DFT results

Task: estimate the r²SCAN result for Pt₂Bi (C2/m).
Answer: elastic constant (C46) 10.8 GPa

Q: What does r2SCAN+rVV10 shifted to the HSE06 gap give for cubic perovskite CsCaCl₃ (Pm3̄m)?
A: The onset of direct absorption at 10 per μm is 7.34 eV, the direct absorption at 589 nm is 0.00 per μm and the efficiency of an ideal solar cell 0.5 μm thick by direct absorption is 0.0 %.

Task: estimate the r2SCAN+rVV10 result for CsRbAu4P2 (I-4m2).
Answer: electrons per atom (filled shells, P 3p) 4.2 and band centre from the valence band top (filled shells, P 3p) -3.08 eV

Q: What does r²SCAN give for Sr₂Pd₃Ga₄Al (P4̄m2)?
A: The unscreened plasma energy of free electrons is 4.77 eV, the least unscreened plasma energy over polarisations is 3.09 eV, the lowest plasmon is 12.59 eV, the plasmonic quality −ε1/ε2 at 633 nm is 1.1, the sunlight absorbed by an opaque piece is 30 % and the daylight through a 10 nm film is 38 %.

Task: estimate the r²SCAN result for Fe2Rh5Sn (Pbam).
Answer: net moment 1.19 μB/atom

Q: What does r²SCAN give for Ti₄ZnAlO₂ (P6̄m2)?
A: The bulk modulus is 161 GPa.

Task: estimate the r²SCAN result for Ti2MnGe2 (P4/mbm).
Answer: permittivity at 633 nm (ε1) 3.7 and permittivity at 633 nm (ε2) 19

Task: estimate the r²SCAN result for Pd₂CuZn₆ (P6/mmm).
Answer: wavelength (dip in reflectance) 430 nm and reflectance (dip in reflectance) 47 %

Q: What does r2SCAN+U+rVV10 give for TlCaVCl₆ (P312)?
A: The other spins edge below the valence band top is 0.29 eV and the other spins edge above the conduction band bottom is 1.20 eV.

Q: What does r²SCAN give for Y₂MnPdC (P4/mmm)?
A: The mean Bader basin volume (Y) is 15.4 Å³, the mean Bader basin volume (Mn) is 16.4 Å³, the mean Bader basin volume (Pd) is 31.4 Å³ and the mean Bader basin volume (C) is 15.1 Å³.

Task: estimate the r²SCAN result for ScCr₂HfS₆ (R3).
Answer: sizes of spin moments (with spin-orbit coupling, Cr) 3.14 μB and net spin moment (with spin-orbit coupling) 7.00 μB per formula unit

Task: estimate the r²SCAN result for YIrSi (Pnma).
Answer: bulk modulus 152 GPa

Q: What does r²SCAN give for the Mössbauer hyperfine parameters of 119Sn in Eu₂Sc₂Sn₂O (I4/mmm)?
A: The isomer shift against CaSnO3 or SnO2 (Sn) is 1.80 mm/s, the quadrupole splitting (Sn) is 0.05 mm/s, the field gradient Vzz (Sn) is -0.55 ×10²¹ V/m² and the field gradient's asymmetry (Sn) is 0.00.

Q: What does r2SCAN+U give for K₄U₃PuO₁₂ (Im3̄m)?
A: The electron density of states mass is 25 m_e, the effective density of conduction states at 300 K is 3.1e+21 per cm³, the distance to the next conduction band of its spin is 0.40 eV, the hole density of states mass is 48 m_e, the effective density of valence states at 300 K is 8.2e+21 per cm³ and the distance to the next valence band of its spin is 0.00 eV.

Q: What does r²SCAN give for LiH₃F₄ (R3̄c)?
A: The electrons per atom (filled shells, H 1s) is 0.3, the band centre from the valence band top (filled shells, H 1s) is -5.28 eV, the electrons per atom (filled shells, F 2p) is 5.6 and the band centre from the valence band top (filled shells, F 2p) is -1.73 eV.

Q: What does r²SCAN give for Sr2SnN2 (Cmce)?
A: The absorption of a small sphere in water (400 to 700 nm) is 5.8 μm²/μm³ and the absorption of a small sphere in water (700 to 1350 nm) is 9.6 μm²/μm³.